Calculated properties

SnS2 (stannic sulfide) [Fd-3m, cubic] was studied in DFT-r2SCAN (remark: doubtful: it includes the strain energy of another functional's geometry), where its E_form equals -0.51 eV per atom. In the lab, SnS2 (hexagonal, P-3m1) shows a formation enthalpy of -153.6 kJ/mol, or -0.5307 eV/atom (298.15 K).
Within DFT-PBEsol, the (100) facet of Fe2As (diiron arsenide) [P4/nmm, tetragonal] (slab thickness = 5.4 Å) is found to have a density of states within about 0.2 eV of the Fermi energy of 0.987 states/eV per atom, a spin polarisation of the electronic states near the Fermi level of -39.73 % and a maximum site-projected spin moment of 2.464 μ_B.
A (11-20) film of MgZnO2 (about 8 Å thick ({110} on the underlying cubic axes)) was studied in DFT-PBEsol, where its computed energy band gap equals 1.92 eV.
Within MACE-MPA-0 (machine-learned potential), a Ba atom occupying a Th lattice site in ThOs2B2 [Fddd, orthorhombic] (substitution level 1/6) is found to have a substitutional energy of 2.40 eV.
The (010) facet of In4AlAs2Sb3 [Cm, monoclinic] (slab thickness = 6.7 Å) was studied in DFT-HSE06, where its computed energy band gap equals 0.77 eV.
beta-lithium aluminide was studied in DFT-PBE, where its density of states within about 0.2 eV of the Fermi energy equals 0.180 states/eV per atom and its average band velocity magnitude at EF equals 5.537 10⁵ m/s.
Within DFT-PBEsol, the (11-20) facet of K2CdZnBi2 [P-6m2, hexagonal] (slab thickness = 4.8 Å) is found to have a conduction band minimum below the vacuum level of 2.61 eV.
Within DFT-r2SCAN, Al2In4P2As3Sb [P1, triclinic] is found to have an atomic volume of 26.5 Å^3/atom.